tetragonal Pb2InVO6 (P4/mmm)
functional: LDA
formation energy: -1.79 eV/atom

Pt2In3 (P-3m1)
functional: r²SCAN
remark: doubtful: it includes the strain energy of another functional's geometry
formation energy: -0.59 eV/atom